Calculated properties

monoclinic TiSn9O20 (C2/m, monoclinic) was studied in r2SCAN, where its energy spacing of the two uppermost valence bands equals 0.40 eV.
Within r2SCAN, MnPt (P4/mmm) is found to have an average Mn Bader charge of 0.96 e and an average Pt Bader charge of -0.96 e.
rhombohedral K3AgMgCl6 (R-3m, rhombohedral) was studied in r2SCAN+rVV10, where its electron effective mass mn* (density of states) equals 0.46 m_0, its effective density of states in the conduction band at 300 K equals 7.9e+18 cm^-3, its spacing of the two lowest CBs equals 2.13 eV, its valence-band hole effective mass equals 10 m_0, its hole DOS effective mass equals 24 m_0 and its Nv at 300 K equals 2.9e+21 cm^-3.
Within r2SCAN, Pd3Zn2In (P4/mmm) is found to have an atomic volume of 15.1 Å³ per atom.
tetragonal Ti2Pd9Al (P4/mmm, tetragonal) was studied in r2SCAN, where its Ti 3d contribution to N(EF) in states per eV per Ti atom equals 0.41, its Pd 4d contribution to N(EF) in states per eV per Pd atom equals 0.27 and its Al 3p contribution to N(EF) in states per eV per Al atom equals 0.10.
Within r2SCAN, Zn3TeO6 (C2/c) is found to have a 2p orbital population per O atom (occupied states) of 5.2 and a band center ε_2p − E_VBM of occupied O states of -2.85 eV.
triclinic Ra2V3HP6O22 (P-1, triclinic) was studied in r2SCAN+U, where its electric field gradient Vzz at Ra equals 20.3 ×10²¹ V/m², its radium electric field gradient (EFG) asymmetry parameter equals 0.15, its electric field gradient Vzz at H equals -0.55 ×10²¹ V/m², its hydrogen electric field gradient (EFG) asymmetry parameter equals 0.87, its absolute value of the nuclear quadrupole coupling constant of hydrogen equals 0.038 MHz and its highest pure quadrupole resonance frequency of hydrogen equals 0.037 MHz.
Within r2SCAN, tetragonal Pd15Cu4In (P4/mmm, tetragonal) is found to have a 4d orbital population per Pd atom (occupied states) of 9.3, a centroid of the occupied Pd 4d PDOS (EF = 0) of -2.64 eV, a 3d orbital population per Cu atom (occupied states) of 9.8, a centroid of the occupied Cu 3d PDOS (EF = 0) of -2.06 eV, a 5s orbital population per In atom (occupied states) of 1.1 and a centroid of the occupied In 5s PDOS (EF = 0) of -6.37 eV.
Within r2SCAN, Tb4CoCd (F-43m) is found to have an atomic volume of 25.0 Å³ per atom.
CH4N5Cl (Cc) was studied in r2SCAN + SOC, where its spin-splitting energy ΔE (VB) equals 0.00 meV and its conduction-band spin splitting equals 1 meV.
Within r2SCAN+U+rVV10, monoclinic MnZrF6 (C2/m, monoclinic) is found to have a depth of the other spin channel's band edge below the valence band maximum of 2.85 eV and a conduction band edge splitting ΔEc between spin channels of 0.06 eV.
Within r2SCAN, La2Pd2Pt5Sb (P4/mbm) is found to have an absolute value of the nuclear quadrupole coupling constant of palladium of 225 MHz, a highest pure quadrupole resonance frequency of palladium of 65.0 MHz, an electric field gradient Vzz at Sb of 13.6 ×10²¹ V/m², an antimony electric field gradient (EFG) asymmetry parameter of 0.00, an absolute value of the nuclear quadrupole coupling constant of antimony of 179 MHz and a highest pure quadrupole resonance frequency of antimony of 53.6 MHz.
Within r2SCAN+rVV10, monoclinic Ba3LaY2Te6 (C2/m, monoclinic) is found to have a Fermi-level density of states of 0.48 per eV per atom.
Within r2SCAN+rVV10, monoclinic K2TlSnBr6 (P2_1/c, monoclinic) is found to have a shortest Sn–Br bond length of 2.77 Å, a shortest Tl–Br bond length of 3.16 Å and a shortest K–Br bond length of 3.26 Å.
rhombohedral Ca2MnPt3 (R-3m, rhombohedral) was studied in r2SCAN, where its shear modulus of elasticity equals 54.4 GPa, its elastic modulus (E) equals 141 GPa, its Poisson ratio equals 0.30, its density equals 10.6 g/cm3, its bulk modulus equals 117 GPa and its universal anisotropy index (5G_V/GR + KV/KR − 6) equals 0.41.
Within r2SCAN, orthorhombic ZrFe4Si2 (Pnnm, orthorhombic) is found to have a logarithmic derivative of the magnetic moment with respect to volume of 1.07 and a bulk modulus of 149 GPa.